HfZr3V2N6 (space group P-3m1) by DFT (PBEsol) (remark: doubtful) → theoretical electronic band gap 0.00 eV
GeSnSbCl (space group Amm2, orthorhombic) by AM05 → theoretical electronic band gap 0.00 eV
SiGe (space group Cm, monoclinic) by r2SCAN meta-GGA → theoretical electronic band gap 0.70 eV; vs measured: Si0.5Ge0.5 (alloy, amorphous): optical gap = 1.45 eV (film, hydrogenated a-Si,Ge:H, about 50 at.% Ge, glow discharge, Tauc plot)
InCuPCl (space group I2<sub>1</sub>2<sub>1</sub>2<sub>1</sub>, orthorhombic), -1% biaxial strain in the (001) plane by PBE+D3(BJ) → theoretical electronic band gap 0.26 eV
Ag-Al compound AgAl (space group P-6m2, hexagonal), +1.6% biaxial strain in the (0001) plane by PW91 → theoretical electronic band gap 0.00 eV
cubic mercury(II) telluride (space group F-43m, cubic), +1.6% uniaxial strain along [001] by PW91 → theoretical electronic band gap 0.00 eV; vs measured: unstrained HgTe (zincblende, F-43m): band gap = 0.0 eV (298 K, zero-gap, direct)
T′-lanthanum copper oxide, on the lattice of La2PdO4 by WC → theoretical electronic band gap 0.00 eV
W<sub>4</sub>Se<sub>7</sub>Te (space group P3m1, trigonal), -4.5% biaxial strain in the (0001) plane, other dimensions held by PBE0@PBE → theoretical electronic band gap 1.59 eV
InAlO3 (space group R3), +2.25% biaxial strain in the (0001) plane, other dimensions held by HSE06@PBE → theoretical electronic band gap 3.65 eV
Sc<sub>2</sub>BiAlO<sub>6</sub> (scandium bismuth aluminum oxide) (space group R3, rhombohedral) by GW (G₀W₀@PBE) → theoretical electronic band gap 4.07 eV
C40 tungsten silicide by r2SCAN meta-GGA → theoretical electronic band gap 0.15 eV; vs measured: WSi2 (hexagonal, P6222): band gap = 0.4 eV (film, from temperature dependence of resistivity, resistivity versus temperature)
V<sub>10</sub>Sn<sub>3</sub>Si<sub>3</sub> (vanadium tin silicide) (space group P-62m, hexagonal), -3.6% biaxial strain in the (10-10) plane by r2SCAN meta-GGA → theoretical electronic band gap 0.00 eV
ZrHfGe<sub>2</sub>O<sub>8</sub> (space group Amm2, orthorhombic) by HSE06 hybrid DFT → theoretical electronic band gap 2.60 eV
Al<sub>6</sub>PAs<sub>5</sub> (space group P3m1, trigonal) by HSE06@PBE → theoretical electronic band gap 2.03 eV
Al2PAs (space group P3m1), +0.5% uniaxial strain along [11-20] by r2SCAN meta-GGA → theoretical electronic band gap 1.65 eV
TiGeSi<sub>4</sub>N<sub>8</sub> (space group I-4, tetragonal) by PBE0 → theoretical electronic band gap 4.71 eV